Calculated properties

RPBE predicts that neutral v_N in Zr3CN2 in I4/mmm (30-atom supercell, referenced to the pure elements) (remark: doubtful: it includes the strain energy of another functional's geometry) has an E_f of 3.2 eV.